Relaxed structures from a DFT study of interstitial Al at the perfect 60° dislocation in Si (Fd-3m)

They can include metastable forms and reference structures, such as a clean host or a free molecule. Learned potentials proposed many of the starting structures, and made any amorphous part.

The defect in the dipole's cell (AlSi576, net moment 1 μB), relaxed in r2SCAN:
577
Lattice="18.2425 -18.9558 -1.0481 21.6862 18.9558 0.6063 0 0 15.3992" pbc="T T T"
Si 23.852 -0.412 -0.175
Si 17.622 -2.762 -0.06
Si 26.005 0.457 -0.14
Si 19.837 -16.198 0.003
Si 22.117 -15.394 0.017
Si 15.473 -3.599 0.005
Si 22.101 -3.559 -0.029
Si 24.314 -2.748 -0.003
Si 15.491 -15.436 0.052
Si 15.647 -13.085 0.126
Si 22.283 -13.028 0.067
Si 24.554 -12.265 0.11
Si 17.853 -12.25 0.082
Si 17.895 -9.89 0.102
Si 24.598 -9.871 0.108
Si 20.106 -9.083 0.079
Si 13.498 -6.837 0.141
Si 20.05 -6.72 0.05
Si 26.841 -6.647 0.127
Si 15.639 -5.953 0.084
Si 22.262 -5.924 0.051
Si 11.293 -3.181 0.139
Si 13.543 -9.157 0.169
Si 26.852 -9.072 0.169
Si 29.091 -5.759 0.194
Si 29.089 -3.303 0.163
Si 11.343 -9.89 0.336
Si 10.888 -0.932 0.327
Si 31.523 -2.638 0.356
Si 32.17 -0.322 0.438
Si 9.125 -6.145 0.475
Si 38.809 -0.43 0.508
Si 34.475 0.398 0.491
Si 6.909 -6.785 0.595
Si 9.138 -3.858 0.583
Si 4.98 -2.741 0.749
Si 34.953 2.726 0.713
Si 30.808 3.825 0.905
Si 33.035 6.756 0.876
Si 5.429 -0.406 0.963
Si 7.705 0.314 1.033
Si 1.15 0.418 0.968
Si 30.818 6.116 1.002
Si 8.401 2.623 1.13
Si 28.6 9.863 1.129
Si 10.84 3.292 1.34
Si 10.842 5.746 1.295
Si 26.466 6.761 1.277
Si 13.086 9.062 1.316
Si 26.413 9.095 1.269
Si 24.296 13.069 1.339
Si 28.677 3.083 1.371
Si 17.675 5.912 1.43
Si 24.303 5.932 1.381
Si 13.092 6.636 1.359
Si 19.886 6.709 1.426
Si 19.834 9.072 1.396
Si 15.34 9.862 1.372
Si 22.045 9.878 1.369
Si 22.09 12.238 1.389
Si 15.387 12.256 1.371
Si 17.659 13.017 1.409
Si 24.448 15.422 1.411
Si 15.619 2.725 1.495
Si 22.31 2.745 1.534
Si 17.827 3.547 1.513
Si 24.46 3.582 1.477
Si 17.83 15.383 1.459
Si 20.111 16.188 1.47
Si 13.971 -0.458 1.674
Si 20.539 -0.415 1.723
Si 16.109 0.388 1.664
Si 22.719 0.404 1.735
Si 29.107 0.826 1.705
Si 18.767 -15.397 1.937
Si 18.752 -3.568 1.881
Si 14.372 -2.809 1.925
Si 20.936 -2.762 1.874
Si 27.141 -0.33 1.868
Si 16.533 -16.242 1.957
Si 18.94 -13.038 1.996
Si 21.176 -12.234 1.993
Si 21.223 -9.868 2.004
Si 16.803 -9.096 2.033
Si 23.46 -9.08 2.023
Si 16.739 -6.743 2.009
Si 23.417 -6.702 1.989
Si 18.922 -5.927 1.967
Si 25.651 -5.891 2.03
Si 12.36 -3.908 2.043
Si 25.533 -3.509 1.96
Si 27.776 -2.636 2.034
Si 14.597 -12.26 2.062
Si 14.62 -9.924 2.091
Si 27.976 -9.919 2.113
Si 30.229 -6.619 2.142
Si 12.435 -6.191 2.118
Si 32.516 -5.88 2.244
Si 10.241 -9.165 2.298
Si 32.643 -3.494 2.285
Si 34.985 -2.764 2.343
Si 10.229 -6.864 2.36
Si 35.496 -0.435 2.416
Si 37.767 0.38 2.439
Si 31.324 0.692 2.391
Si 5.861 -5.962 2.542
Si 8.118 -2.95 2.542
Si 5.93 -3.633 2.641
Si 34 3.62 2.669
Si 10.841 -0.899 2.772
Si 31.799 2.953 2.777
Si 34.08 5.948 2.772
Si 2.192 -0.394 2.892
Si 4.475 0.413 2.932
Si 8.562 -0.667 2.953
Si 4.96 2.748 2.989
Si 29.719 6.829 2.97
Si 29.7 9.132 3.028
Si 7.303 3.471 3.057
Si 7.425 5.861 3.091
Si 27.546 6.062 3.224
Si 9.711 6.602 3.197
Si 11.962 9.904 3.223
Si 25.318 9.913 3.194
Si 25.345 12.247 3.239
Si 12.146 2.625 3.32
Si 27.62 3.745 3.349
Si 14.283 5.877 3.305
Si 16.517 6.692 3.342
Si 23.195 6.728 3.307
Si 16.479 9.071 3.306
Si 23.138 9.081 3.283
Si 18.717 9.858 3.32
Si 18.768 12.225 3.331
Si 21.006 13.029 3.324
Si 25.547 2.787 3.424
Si 14.392 3.495 3.383
Si 21.175 3.558 3.44
Si 21.01 5.916 3.354
Si 21.182 15.389 3.383
Si 23.422 16.226 3.363
Si 12.684 0.305 3.5
Si 18.991 2.748 3.458
Si 17.221 -0.423 3.629
Si 19.387 0.402 3.623
Si 23.873 -0.403 3.709
Si 26.022 0.469 3.748
Si 22.1 -3.559 3.822
Si 17.632 -2.766 3.797
Si 19.834 -16.196 3.851
Si 15.495 -15.434 3.898
Si 22.111 -15.388 3.865
Si 22.281 -13.024 3.916
Si 17.856 -12.251 3.931
Si 20.106 -9.084 3.928
Si 20.048 -6.72 3.897
Si 15.641 -5.956 3.939
Si 22.26 -5.924 3.9
Si 15.485 -3.601 3.851
Si 11.216 -2.999 3.853
Si 24.313 -2.745 3.852
Si 15.649 -13.08 3.968
Si 24.551 -12.261 3.957
Si 17.895 -9.891 3.951
Si 24.597 -9.87 3.957
Si 13.551 -9.182 4.049
Si 26.851 -9.074 4.019
Si 13.513 -6.872 4.045
Si 26.842 -6.65 3.977
Si 29.093 -5.765 4.042
Si 29.088 -3.316 4.007
Si 11.344 -9.903 4.191
Si 31.524 -2.653 4.206
Si 9.135 -6.095 4.313
Si 32.172 -0.342 4.292
Si 34.477 0.398 4.35
Si 6.92 -6.751 4.437
Si 9.13 -3.796 4.407
Si 38.806 -0.434 4.354
Si 5.005 -2.743 4.614
Si 34.958 2.73 4.562
Si 33.029 6.744 4.73
Si 1.13 0.422 4.808
Si 30.816 3.791 4.768
Si 5.531 -0.418 4.853
Si 30.813 6.089 4.854
Si 7.875 0.293 4.97
Si 8.434 2.629 4.99
Si 28.6 9.896 4.974
Si 26.42 6.869 5.113
Si 26.393 9.177 5.113
Si 10.855 3.299 5.199
Si 10.848 5.75 5.15
Si 24.294 5.948 5.232
Si 13.097 6.638 5.211
Si 13.088 9.062 5.168
Si 19.834 9.072 5.244
Si 15.342 9.86 5.224
Si 22.046 9.88 5.215
Si 22.092 12.24 5.238
Si 15.39 12.251 5.224
Si 24.303 13.062 5.189
Si 15.608 2.726 5.34
Si 28.727 2.975 5.272
Si 24.438 3.593 5.328
Si 17.671 5.91 5.28
Si 19.885 6.708 5.275
Si 17.661 13.013 5.259
Si 17.832 15.377 5.309
Si 24.464 15.419 5.268
Si 20.109 16.184 5.318
Si 22.293 2.755 5.383
Si 17.822 3.542 5.361
Si 13.839 -0.502 5.495
Si 16.005 0.378 5.496
Si 20.531 -0.415 5.57
Si 22.687 0.412 5.573
Si 18.756 -3.572 5.736
Si 20.937 -2.761 5.725
Si 27.238 -0.328 5.702
Si 16.537 -16.237 5.807
Si 18.772 -15.399 5.79
Si 18.941 -13.04 5.848
Si 21.177 -12.235 5.845
Si 23.417 -6.703 5.839
Si 18.929 -5.929 5.819
Si 12.288 -3.737 5.807
Si 25.537 -3.51 5.807
Si 14.375 -2.81 5.762
Si 14.609 -12.277 5.917
Si 14.637 -9.951 5.95
Si 21.223 -9.869 5.855
Si 16.807 -9.095 5.884
Si 23.46 -9.082 5.874
Si 16.746 -6.741 5.861
Si 12.387 -6.062 5.934
Si 25.651 -5.891 5.881
Si 27.784 -2.643 5.877
Si 27.977 -9.915 5.964
Si 30.231 -6.615 5.994
Si 10.245 -9.142 6.138
Si 32.519 -5.88 6.096
Si 32.65 -3.495 6.136
Si 10.221 -6.839 6.2
Si 34.993 -2.764 6.192
Si 31.386 0.655 6.242
Si 35.514 -0.437 6.265
Si 37.783 0.381 6.291
Si 5.877 -5.95 6.398
Si 8.18 -2.946 6.417
Si 29.098 0.883 6.371
Si 5.974 -3.619 6.506
Si 34.022 3.621 6.527
Si 31.833 2.939 6.626
Si 34.089 5.948 6.622
Si 2.167 -0.396 6.719
Si 4.433 0.423 6.739
Si 4.957 2.752 6.831
Si 29.715 6.857 6.801
Si 8.765 -0.722 6.911
Si 7.301 3.484 6.897
Si 7.423 5.87 6.937
Si 29.704 9.157 6.866
Si 27.509 6.179 7.028
Si 9.71 6.608 7.046
Si 27.577 3.895 7.074
Si 23.137 9.092 7.135
Si 11.963 9.907 7.074
Si 25.316 9.932 7.064
Si 25.354 12.264 7.102
Si 12.15 2.595 7.18
Si 25.563 2.8 7.246
Si 14.391 3.485 7.237
Si 14.282 5.871 7.158
Si 21.007 5.92 7.206
Si 16.516 6.688 7.194
Si 23.19 6.74 7.157
Si 16.478 9.068 7.158
Si 18.717 9.855 7.171
Si 18.767 12.222 7.182
Si 21.004 13.026 7.174
Si 21.175 15.385 7.231
Si 23.411 16.222 7.206
Si 18.985 2.75 7.309
Si 21.166 3.561 7.292
Si 17.205 -0.419 7.449
Si 12.751 0.28 7.426
Si 23.824 -0.398 7.527
Si 19.377 0.402 7.458
Si 25.963 0.453 7.528
Si 17.622 -2.76 7.64
Si 19.84 -16.2 7.705
Si 22.118 -15.395 7.718
Si 15.473 -3.597 7.706
Si 22.104 -3.557 7.671
Si 24.313 -2.735 7.694
Si 15.51 -15.434 7.757
Si 15.655 -13.083 7.826
Si 22.284 -13.028 7.768
Si 24.554 -12.265 7.81
Si 17.858 -12.248 7.782
Si 17.898 -9.889 7.802
Si 24.599 -9.871 7.809
Si 20.107 -9.082 7.78
Si 13.501 -6.831 7.84
Si 20.05 -6.719 7.75
Si 26.845 -6.645 7.827
Si 15.642 -5.949 7.784
Si 22.261 -5.922 7.751
Si 11.295 -3.176 7.839
Si 13.548 -9.149 7.868
Si 26.853 -9.071 7.869
Si 29.096 -5.755 7.894
Si 29.1 -3.3 7.855
Si 11.348 -9.877 8.033
Si 10.888 -0.928 8.027
Si 31.543 -2.632 8.053
Si 9.126 -6.137 8.175
Si 38.82 -0.433 8.213
Si 32.253 -0.329 8.152
Si 34.529 0.393 8.213
Si 6.91 -6.773 8.294
Si 9.139 -3.852 8.283
Si 34.98 2.726 8.414
Si 4.98 -2.742 8.45
Si 30.815 3.854 8.577
Si 33.04 6.773 8.568
Si 5.427 -0.406 8.662
Si 7.703 0.313 8.732
Si 1.158 0.414 8.67
Si 30.824 6.139 8.683
Si 29.064 0.92 8.818
Si 8.4 2.622 8.83
Si 28.596 9.878 8.826
Si 28.654 3.173 8.967
Si 10.84 3.291 9.04
Si 10.842 5.745 8.996
Si 26.422 6.853 8.984
Si 13.087 9.062 9.018
Si 26.39 9.163 8.98
Si 24.297 13.066 9.046
Si 17.675 5.914 9.132
Si 24.289 5.949 9.079
Si 13.093 6.636 9.06
Si 19.886 6.711 9.128
Si 19.835 9.074 9.097
Si 15.342 9.86 9.076
Si 22.045 9.881 9.07
Si 22.09 12.239 9.09
Si 15.39 12.253 9.078
Si 17.663 13.014 9.111
Si 24.448 15.42 9.114
Si 15.619 2.727 9.196
Si 22.296 2.753 9.229
Si 17.826 3.549 9.215
Si 24.44 3.597 9.151
Si 17.835 15.379 9.163
Si 20.115 16.186 9.172
Si 13.97 -0.456 9.376
Si 20.523 -0.413 9.426
Si 16.108 0.39 9.368
Si 22.694 0.412 9.425
Si 27.207 -0.278 9.475
Si 18.774 -15.396 9.641
Si 18.752 -3.567 9.581
Si 14.373 -2.806 9.625
Si 20.936 -2.758 9.572
Si 16.541 -16.241 9.665
Si 18.943 -13.036 9.697
Si 21.179 -12.231 9.694
Si 21.227 -9.864 9.704
Si 16.803 -9.096 9.732
Si 23.463 -9.074 9.723
Si 16.739 -6.743 9.709
Si 23.424 -6.694 9.687
Si 18.922 -5.926 9.667
Si 25.658 -5.876 9.727
Si 12.361 -3.905 9.743
Si 25.548 -3.489 9.65
Si 27.79 -2.598 9.717
Si 14.594 -12.262 9.758
Si 14.619 -9.925 9.789
Si 27.977 -9.918 9.813
Si 30.229 -6.613 9.844
Si 12.437 -6.187 9.818
Si 32.517 -5.876 9.95
Si 10.244 -9.156 9.995
Si 32.643 -3.488 9.987
Si 34.989 -2.764 10.045
Si 31.181 0.711 9.969
Si 10.23 -6.856 10.06
Si 35.526 -0.441 10.129
Si 37.787 0.379 10.15
Si 5.86 -5.961 10.246
Si 8.118 -2.95 10.244
Si 5.929 -3.633 10.343
Si 31.787 2.94 10.433
Si 33.992 3.611 10.353
Si 10.84 -0.898 10.473
Si 34.075 5.942 10.46
Si 2.194 -0.396 10.597
Si 4.477 0.412 10.634
Si 8.561 -0.667 10.654
Si 4.961 2.748 10.691
Si 29.724 6.848 10.65
Si 29.702 9.147 10.721
Si 7.303 3.47 10.757
Si 7.425 5.861 10.791
Si 27.593 3.822 10.93
Si 27.537 6.124 10.886
Si 9.711 6.603 10.897
Si 11.962 9.907 10.924
Si 25.315 9.921 10.925
Si 12.146 2.625 11.021
Si 14.284 5.877 11.006
Si 16.518 6.691 11.045
Si 23.192 6.732 11.011
Si 16.48 9.07 11.01
Si 23.136 9.085 10.989
Si 18.718 9.857 11.023
Si 18.769 12.224 11.034
Si 25.343 12.253 10.957
Si 21.007 13.028 11.027
Si 25.54 2.827 11.095
Si 14.392 3.494 11.084
Si 21.174 3.56 11.143
Si 21.008 5.918 11.059
Si 21.183 15.387 11.087
Si 23.424 16.224 11.068
Si 12.682 0.305 11.202
Si 18.991 2.749 11.161
Si 17.221 -0.422 11.334
Si 19.386 0.403 11.33
Si 23.886 -0.389 11.374
Si 26.033 0.513 11.359
Si 22.107 -3.55 11.518
Si 17.632 -2.765 11.497
Si 24.322 -2.733 11.541
Si 19.837 -16.195 11.555
Si 15.489 -15.43 11.598
Si 22.114 -15.386 11.567
Si 22.282 -13.022 11.617
Si 17.854 -12.248 11.631
Si 20.107 -9.08 11.627
Si 20.052 -6.716 11.596
Si 15.641 -5.956 11.639
Si 22.265 -5.917 11.598
Si 15.486 -3.601 11.551
Si 11.215 -2.999 11.553
Si 15.646 -13.077 11.666
Si 24.552 -12.259 11.657
Si 17.896 -9.889 11.651
Si 24.599 -9.867 11.656
Si 13.551 -9.182 11.747
Si 26.852 -9.07 11.717
Si 13.513 -6.872 11.745
Si 26.843 -6.644 11.673
Si 29.09 -5.752 11.741
Si 29.086 -3.296 11.695
Si 11.345 -9.902 11.886
Si 31.508 -2.625 11.896
Si 32.12 -0.29 11.903
Si 9.134 -6.097 12.014
Si 34.456 0.41 12.028
Si 6.92 -6.756 12.139
Si 9.129 -3.798 12.108
Si 38.814 -0.435 12.064
Si 5.006 -2.743 12.316
Si 29.221 0.637 12.349
Si 34.947 2.734 12.252
Si 30.827 3.815 12.417
Si 33.034 6.745 12.418
Si 1.135 0.424 12.513
Si 30.815 6.106 12.535
Si 5.533 -0.418 12.555
Si 7.876 0.292 12.672
Si 8.434 2.628 12.691
Si 28.728 2.952 12.745
Si 28.604 9.89 12.676
Si 26.444 6.825 12.833
Si 26.406 9.146 12.832
Si 10.855 3.3 12.899
Si 10.848 5.75 12.85
Si 24.299 5.948 12.934
Si 13.096 6.638 12.911
Si 13.087 9.063 12.868
Si 19.835 9.07 12.949
Si 15.341 9.861 12.926
Si 22.046 9.878 12.922
Si 22.093 12.238 12.942
Si 15.389 12.252 12.926
Si 24.303 13.063 12.903
Si 15.608 2.725 13.042
Si 24.444 3.596 13.022
Si 17.672 5.907 12.983
Si 19.885 6.706 12.98
Si 17.66 13.013 12.961
Si 17.831 15.376 13.012
Si 24.465 15.419 12.976
Si 20.108 16.184 13.02
Si 22.3 2.753 13.083
Si 17.823 3.54 13.065
Si 13.838 -0.504 13.196
Si 16.004 0.376 13.199
Si 20.552 -0.414 13.269
Si 27.22 -0.318 13.34
Si 22.718 0.413 13.263
Si 18.758 -3.571 13.435
Si 20.941 -2.761 13.423
Si 16.528 -16.236 13.506
Si 18.766 -15.397 13.489
Si 18.939 -13.038 13.547
Si 21.176 -12.234 13.544
Si 23.419 -6.698 13.537
Si 18.93 -5.929 13.518
Si 12.286 -3.741 13.506
Si 25.538 -3.501 13.504
Si 14.373 -2.813 13.462
Si 14.599 -12.284 13.615
Si 14.631 -9.956 13.649
Si 21.224 -9.866 13.554
Si 16.804 -9.098 13.583
Si 23.462 -9.078 13.573
Si 16.746 -6.743 13.56
Si 12.385 -6.068 13.634
Si 25.655 -5.886 13.577
Si 27.788 -2.635 13.58
Si 27.976 -9.914 13.662
Si 30.228 -6.609 13.69
Si 10.243 -9.154 13.837
Si 32.514 -5.867 13.791
Si 32.637 -3.475 13.827
Si 10.219 -6.849 13.899
Si 34.983 -2.758 13.889
Si 31.291 0.691 13.894
Si 35.485 -0.428 13.952
Si 37.765 0.384 13.987
Si 5.878 -5.955 14.1
Si 8.18 -2.949 14.117
Si 5.974 -3.623 14.207
Si 33.993 3.61 14.218
Si 31.78 2.955 14.313
Si 34.074 5.939 14.318
Si 2.17 -0.392 14.423
Si 4.435 0.425 14.441
Si 4.959 2.753 14.531
Si 29.736 6.837 14.502
Si 8.765 -0.724 14.612
Si 7.302 3.486 14.597
Si 7.424 5.872 14.636
Si 29.702 9.141 14.568
Al 28.908 1.026 14.742
Si 27.572 6.045 14.713
Si 9.71 6.609 14.745
Si 27.655 3.709 14.758
Si 23.142 9.085 14.838
Si 11.962 9.91 14.773
Si 25.328 9.909 14.774
Si 25.359 12.248 14.807
Si 12.149 2.593 14.879
Si 25.558 2.79 14.95
Si 14.39 3.484 14.937
Si 14.281 5.87 14.858
Si 21.013 5.915 14.909
Si 16.514 6.686 14.894
Si 23.198 6.731 14.863
Si 16.477 9.066 14.857
Si 18.714 9.855 14.872
Si 18.766 12.222 14.883
Si 21.002 13.025 14.875
Si 21.174 15.384 14.932
Si 23.408 16.228 14.907
Si 18.992 2.747 15.01
Si 21.177 3.555 14.996
Si 17.213 -0.421 15.147
Si 12.749 0.278 15.125
Si 19.389 0.399 15.157
